According to GGA-PBEsol, neutral H_i in LaBaSb [I4/mmm, tetragonal] (30-atom supercell) has a D(E) averaged from about 0.4 eV below to about 0.4 eV above E_F of 1.064 states/eV per atom. According to HSE, Al_Ni in A15 NiV3 (substituted fraction x = 1/8) has a D(E) averaged from about 0.4 eV below to about 0.4 eV above E_F of 0.681 states/eV per atom. At the optB88-vdW level, Sc_Hf in TiHfAsP [P-6m2, hexagonal] (substituted fraction x = 1/8) shows a D(E) averaged from about 0.4 eV below to about 0.4 eV above E_F of 0.382 states/eV per atom. According to optPBE-vdW, W_Mo in Ni3Mo [P6_3/mmc, hexagonal] (substituted fraction x = 1/6) has a D(E) averaged from about 0.4 eV below to about 0.4 eV above E_F of 1.066 states/eV per atom. According to LDA, Al2Cu3Co5 [Pm, monoclinic] has a D(E) averaged from about 0.4 eV below to about 0.4 eV above E_F of 1.058 states/eV per atom, a spin polarisation near the Fermi level of -51.61 % and a highest spin moment of any atom of 1.561 μ_B. According to r²SCAN, Sn_In in InZnAgTi [P4mm, tetragonal] (substituted fraction x = 1/8) has a D(E) averaged from about 0.4 eV below to about 0.4 eV above E_F of 0.520 states/eV per atom. At the LDA level, neutral As_i in In3PAs2 [P-3m1, trigonal] (24-atom supercell) (remark: doubtful: a label or description may not fit the structure that was computed) shows a D(E) averaged from about 0.4 eV below to about 0.4 eV above E_F of 0.391 states/eV per atom. At the r²SCAN level, neutral Va_Mg in Ga2Mg [Fd-3m, cubic] (48-atom supercell) (remark: doubtful) shows a D(E) averaged from about 0.4 eV below to about 0.4 eV above E_F of 0.411 states/eV per atom.